First-principles data

Formula, Case, Theory, Remark, Result
gaseous triethylgallium (GaEt3), "Ga atom (bonded to 3 C), isolated molecule", r2SCAN+rVV10, -, interatomic distance between bonded Ga and C atoms 1.97 angstrom
bare Ir(111), "Ga atom (in C2H6Ga; bonded to 2 C, and to 3 Ir of the surface) of the adsorbed product of the step GaMe3 → GaMe2* + Me*, coverage 0.98 per nm²", r2SCAN+rVV10, the product may have lower forms, interatomic distance between bonded Ga and C atoms 1.99 angstrom; smallest r(Ga–Ir) to a substrate atom 2.65 angstrom; longest Ga–Ir bond length to the surface 2.67 angstrom; perpendicular height above the outermost heavy atom of the adsorbate-free substrate 2.2 angstrom